Computed values

Crystal; Case; Theory; Result
second saddle point along the reaction path for Si–O bond rupture by NH₃ in water-solvated Si(OSiH₃)F₂-OSiH₃ (cluster model for SiO₂); "3 further explicit waters, etchant at 1 mol/L, associative path; at this point: Si-O forms"; B3LYP-D4/C-PCM; "d(Si–O) for the bond to the leaving group 1.682 angstrom; imag. freq. (abs. value) 83 cm⁻¹; Si-O distance (forming bond) 2.966 angstrom; forming bond–leaving group bond angle 79 deg"
third transition state in the aqueous cleavage of the Si-O bond of SiF3-OSi(OH)3 (a cluster model of SiO2) by F⁻; "3 further explicit waters, etchant at 1 mol/L, associative path; at this point: 3 H transfers"; B3LYP-D4/C-PCM; "d(Si–O) for the bond to the leaving group 1.823 angstrom; imag. freq. (abs. value) 500 cm⁻¹"
second TS in the Si-O bond-breaking reaction of the SiO₂ model cluster Si(OH)₃-OSi(OH)₃ with OH⁻(aq); "6 further explicit waters, etchant at 1 mol/L, associative path; at this point: 2 H transfers"; B3LYP-D4/C-PCM; "d(Si–O) for the bond to the leaving group 1.656 angstrom; imag. freq. (abs. value) 1034 cm⁻¹"
the first transition state in the aqueous cleavage of the Si-O bond of Si(OSiH3)3-OH (a cluster model of SiO2) by HO2⁻ (keeping its O-O bond); "3 further explicit waters, etchant at 1 mol/L, associative path; at this point: Si-O forms"; B3LYP-D4/C-PCM; "d(Si–O) for the bond to the leaving group 1.642 angstrom; imag. freq. (abs. value) 99 cm⁻¹; Si-O distance (forming bond) 2.303 angstrom; forming bond–leaving group bond angle 82 deg"
third transition state in the aqueous cleavage of the Si-O bond of SiF3-OB(OH)2 (a cluster model of borosilicate glass) by water (helped by H3PO4); "3 further explicit waters, etchant at 1 mol/L, associative path; at this point: H transfer"; B3LYP-D4/C-PCM; "d(Si–O) for the bond to the leaving group 1.839 angstrom; imag. freq. (abs. value) 671 cm⁻¹"
the second transition state in the aqueous cleavage of the Si-O bond of SiF3-OB(OH)2 (a cluster model of borosilicate glass) by HF; "3 further explicit waters, etchant at 1 mol/L, associative path; at this point: Si-O forms and H transfer"; B3LYP-D4/C-PCM; "d(Si–O) for the bond to the leaving group 1.697 angstrom; imag. freq. (abs. value) 53 cm⁻¹; Si-O distance (forming bond) 2.351 angstrom; forming bond–leaving group bond angle 81 deg"
second intermediate in the aqueous cleavage of the Si-O bond of Si(OH)2-O in the ring Si(OH)2O(SiH2O)3 (a cluster model of SiO2) by acid hydrolysis with H3O⁺; "3 further explicit waters, etchant at 1 mol/L, associative path; at this point: adduct"; B3LYP-D4/C-PCM; d(Si–O) for the bond to the leaving group 1.931 angstrom
fourth transition state in the aqueous cleavage of the Si-O bond of Si(OSiH3)2(OH)-OSiH3 (a cluster model of SiO2) by NH3; "3 further explicit waters, etchant at 1 mol/L, associative path; at this point: Si-O breaks"; B3LYP-D4/C-PCM; "d(Si–O) for the bond to the leaving group 2.331 angstrom; imag. freq. (abs. value) 64 cm⁻¹"